First-principles data

[TPSS] CsRbAg2S6 (C2) (remark: doubtful: it includes the strain energy of another functional's geometry): mixing energy relative to CsAgS₃ and RbAgS₃ in the C2/c structure = 1.136 meV/atom